| compound | symmetry | functional | remark | result |
|---|---|---|---|---|
| LiIn2BiI6 | R3 | r²SCAN | doubtful | m_e* 0.82 mₑ |
| In₂Hf₂O₇ | C2/m | HSE | - | average volume per atom 15.1 Å³ per atom |
| Ga₂AlN₂As | P3m1 | HSE | doubtful: it includes the strain energy of another functional's geometry | ΔE_f -0.42 eV/atom |
| Ba₂Y₂AgAuSe₂Te₄ | Amm2 | vdW-DF3-opt1 | - | direction-averaged hole mass m_h (harmonic mean) 0.280 mₑ |